LDA run on Mg5BeSSe5 [R3, #146] finished: reciprocal of the direction-averaged inverse hole effective mass = 0.570 mₑ
MACE-MPA-0 (machine-learned potential) run on ZrWN2 [P-6, #174], (0001) plane strained biaxially by -2% finished: atomic volume = 11.4 Å3/atom